Calculated properties

Within LAK on r2SCAN geometries, an In atom (bonded to 5 O; 2.49 Å from the defect) at an O vacancy holding two H (charge +2; as one H on metal and a hydroxyl; the missing O was bonded to 2 In, 1 Ga and 1 Zn; nearest metals Ga at 1.9 Å, In at 2.2 Å, In at 2.6 Å, Zn at 2.6 Å and Zn at 3.5 Å) in a-InGaZnO$_4$ at a low density of 4.75 g/cm³ (remark: such values missed their lab check, which had only other elements; a learned potential made the glass) is found to have a quadrupole coupling C_Q of ¹¹⁵In of 180 MHz.